Simulation summary

Bi2PmCs3Te6 (C2/m) by r²SCAN+rVV10 shifted to the HSE06 gap (remark: 4f levels left out) -> calculated onset above band gap 0.17 eV, onset of direct absorption at 10 per μm 2.53 eV, direct absorption at 589 nm 0.00 per μm, efficiency of an ideal solar cell 0.5 μm thick by direct absorption 12.3 %
Pb4GeS5 (I4) by r²SCAN shifted to the HSE06 gap with spin–orbit coupling -> calculated onset above band gap 0.00 eV, onset of direct absorption at 10 per μm 1.38 eV, direct absorption at 589 nm 32 per μm, efficiency of an ideal solar cell 0.5 μm thick by direct absorption 17.9 %
CuYSrTe3 (Pnma) by r²SCAN+rVV10 shifted to the HSE06 gap -> calculated onset above band gap 0.60 eV, onset of direct absorption at 10 per μm 2.90 eV, direct absorption at 589 nm 2.1 per μm, efficiency of an ideal solar cell 0.5 μm thick by direct absorption 17.8 %
AsHSe2 (P-1) by r²SCAN+rVV10 shifted to the HSE06 gap -> calculated onset above band gap 0.13 eV, onset of direct absorption at 10 per μm 0.84 eV, direct absorption at 589 nm 27 per μm, efficiency of an ideal solar cell 0.5 μm thick by direct absorption 7.8 %
IrLiCs3O4 (C2/c) by r²SCAN shifted to the HSE06 gap -> calculated onset above band gap 0.05 eV, onset of direct absorption at 10 per μm 3.00 eV, direct absorption at 589 nm 0.00 per μm, efficiency of an ideal solar cell 0.5 μm thick by direct absorption 5.1 %
Bi2Sr2Se5 (P-3m1) by r²SCAN+rVV10 shifted to the HSE06 gap -> calculated onset above band gap 0.61 eV, onset of direct absorption at 10 per μm 2.37 eV, direct absorption at 589 nm 2.6 per μm, efficiency of an ideal solar cell 0.5 μm thick by direct absorption 20.1 %
Co2ZnAgF8 (Cmmm) by r²SCAN+U shifted to the HSE06 gap -> calculated onset above band gap 0.04 eV, onset of direct absorption at 10 per μm 1.37 eV, efficiency of an ideal solar cell 0.5 μm thick by direct absorption 31.4 %
Ti2Ac2O5S2 (I4/mmm) by r²SCAN shifted to the HSE06 gap -> calculated onset above band gap 0.65 eV, onset of direct absorption at 10 per μm 3.78 eV, direct absorption at 589 nm 0.26 per μm, efficiency of an ideal solar cell 0.5 μm thick by direct absorption 10.9 %